DFT results

Calculations on Zn2SnO4 (P4122) doped to 1.5×10²¹ cm⁻³ with W on the Sn sublattice (12.5% of sites) (periodic array of neutral dopants, at the undoped r2SCAN lattice, no spin-orbit coupling) with r2SCAN (remark: not checked against measurements; dopant states pin the Fermi level, so the carrier count is an estimate) yield a first moment of the minority-spin W d-derived conduction-band level, measured from the VBM of 4.45 eV, an onset of the minority-spin W d-derived conduction-band states above the VBM of 4.15 eV, an upper edge of the minority-spin tungsten d level in the conduction band above the valence-band maximum of 4.84 eV, a fractional occupation of the conduction-band W d level in the minority spin channel of 0.0 % and a percentage of the minority-spin W d level in the conduction band residing on the W atom of 61 %.